First-principles data

CaPt3Cu2 (P6/mmm)
functional: PET-OMat-S (machine-learned potential)
second-order elastic constant C44: 53.41 GPa
Poisson's ratio from the Hill-averaged bulk and shear moduli: 0.300
longitudinal acoustic velocity (polycrystalline average): 4.242 km/s
shear sound speed (polycrystalline): 2.268 km/s
Debye temperature Θ_D from the average sound velocity: 291.7 K

Au3VTe4 (P-43m)
functional: DFT (LDA)
second-order elastic constant C44: 14.59 GPa
Poisson's ratio from the Hill-averaged bulk and shear moduli: 0.291
longitudinal acoustic velocity (polycrystalline average): 2.458 km/s
shear sound speed (polycrystalline): 1.335 km/s
Debye temperature Θ_D from the average sound velocity: 145.6 K

SrAgCuGe2 (I-4m2)
functional: PET-OMat-S (machine-learned potential)
second-order elastic constant C44: 41.42 GPa
Poisson's ratio from the Hill-averaged bulk and shear moduli: 0.269
longitudinal acoustic velocity (polycrystalline average): 4.119 km/s
shear sound speed (polycrystalline): 2.316 km/s
Debye temperature Θ_D from the average sound velocity: 280.2 K

Ca2Pd3Al (R-3m)
functional: MACE-MPA-0 (machine-learned potential)
second-order elastic constant C44: 25.50 GPa
Poisson's ratio from the Hill-averaged bulk and shear moduli: 0.303
longitudinal acoustic velocity (polycrystalline average): 4.601 km/s
shear sound speed (polycrystalline): 2.448 km/s
Debye temperature Θ_D from the average sound velocity: 303.3 K

Cs3TaSeTe3 (R3m)
functional: DFT (PBEsol)
second-order elastic constant C44: 4.88 GPa

ordered Cd0.2Zn0.8Se0.2Te0.8 (R3m)
functional: Stillinger-Weber (force field)
second-order elastic constant C44: 21.59 GPa
Poisson's ratio from the Hill-averaged bulk and shear moduli: 0.319
longitudinal acoustic velocity (polycrystalline average): 3.822 km/s
shear sound speed (polycrystalline): 1.969 km/s
Debye temperature Θ_D from the average sound velocity: 215.7 K

NbFe2In (Fm-3m)
functional: DFT (PBEsol)
second-order elastic constant C44: 109.6 GPa
Poisson's ratio from the Hill-averaged bulk and shear moduli: 0.289
longitudinal acoustic velocity (polycrystalline average): 6.066 km/s
shear sound speed (polycrystalline): 3.303 km/s
Debye temperature Θ_D from the average sound velocity: 456.7 K

Cu2MgGeSe4 (I-42m)
functional: DFT (PBEsol)
second-order elastic constant C44: 31.61 GPa
Poisson's ratio from the Hill-averaged bulk and shear moduli: 0.341
longitudinal acoustic velocity (polycrystalline average): 4.341 km/s
shear sound speed (polycrystalline): 2.132 km/s
Debye temperature Θ_D from the average sound velocity: 253.4 K